{"formula": "PtTa2Se6", "case": "Sn_Ta in a sheet, 1 in every 6 substituted", "xc": "r2SCAN-L", "remark": "doubtful", "work function [eV]": 5.40}
{"formula": "CdO(0001) slab", "sg": "P6_3/m", "case": "3.7 Å thick", "xc": "HSE06 hybrid DFT", "mean nearest-neighbor separation [Å]": 2.042, "film thickness measured between the outermost atomic centers [Å]": 1.948, "minimum nearest-neighbour distance [Å]": 2.042}
{"formula": "CaCo2Sn2(101) slab", "sg": "I4/mmm", "case": "3.9 Å thick", "xc": "r2SCAN meta-GGA", "near-Fermi-level density of states (DOS, window half-width ≈ 0.2 eV) [states/eV per atom]": 0.535, "spin polarisation in the vicinity of the Fermi level [%]": 8.70, "highest spin magnetic moment among all atomic sites [μB]": 1.773}
{"formula": "Y5Zn", "sg": "P4/mmm", "xc": "DFT (PBEsol)", "near-Fermi-level density of states (DOS, window half-width ≈ 0.2 eV) [states/eV per atom]": 1.300}
{"formula": "RuNi2Cu(11-20) slab", "sg": "R3m", "case": "7.7 Å thick", "xc": "GAM", "work function [eV]": 4.18}
{"formula": "KBH4", "sg": "P42/nmc", "case": "(001) surface, 16.3 Å film", "xc": "MACE-MPA-0 (machine-learned potential)", "γ_surf [J/m2]": 0.20}
{"formula": "Pb4S2SeTe", "sg": "C2", "case": "neutral S-on-Se antisite, 32-atom cell", "xc": "HSE06 hybrid DFT", "computed maximum gap around the Fermi energy [eV]": 0.936, "computed gap between the highest occupied and lowest unoccupied levels [eV]": 0.936}
{"formula": "AgSn2Sb(11-20) slab", "sg": "R-3m", "case": "4.2 Å thick", "xc": "DFT (PBEsol)", "γ_surf [J/m2]": 0.48}
{"formula": "Sn2Ge3SeTe4", "sg": "R3m", "xc": "r2SCAN meta-GGA", "ΔH_f [eV atom⁻¹]": -0.15}
{"formula": "LaMgPd2Hg", "sg": "F222", "xc": "mBEEF", "near-Fermi-level density of states (DOS, window half-width ≈ 0.4 eV) [states/eV per atom]": 0.516}
{"formula": "Ga2Sn2Bi(101) slab", "sg": "I4/mmm", "case": "7.5 Å thick", "xc": "r2SCAN meta-GGA", "remark": "doubtful", "near-Fermi-level density of states (DOS, window half-width ≈ 0.2 eV) [states/eV per atom]": 0.390}
{"formula": "Sc6Ru4CuAu", "sg": "I4/mmm", "xc": "SevenNet-0 (machine-learned potential)", "compression modulus [GPa]": 133}
{"formula": "In5As2Sb3(11-20) slab", "sg": "R-3m", "case": "4.1 Å thick", "xc": "DFT-LDA", "work function [eV]": 4.58}
{"formula": "Pd2Ag5", "sg": "P-1", "case": "neutral Va_Ag (next to 8 Ag and 4 Pd), in the silver-rich limit, using a cell of 28 atoms", "xc": "PET-MAD-S 1.6 (machine-learned potential)", "formation enthalpy [eV]": 1.15}
{"formula": "B5P2AsSb2(100) slab", "sg": "C2", "case": "3.8 Å thick", "xc": "HSE06 hybrid DFT", "remark": "doubtful: it includes the strain energy of another functional's geometry", "γ_surf [J/m2]": 1.70}
{"formula": "FePd3", "sg": "I4/mmm", "xc": "PBEsol+DMFT", "maximum long-time d-shell magnetic moment in the paramagnetic phase [μB]": 3.005, "instantaneous d-shell moment (maximum over sites) [μB]": 3.107}